Calculated properties

Within r2SCAN+rVV10, YFe (R-3m) is found to have an average Bader volume of Y of 22.7 Å³ and an average Bader volume of Fe of 23.4 Å³.
Co5In (Cmmm) was studied in r²SCAN, where its average Bader volume of Co equals 12.0 Å³ and its average Bader volume of In equals 15.4 Å³.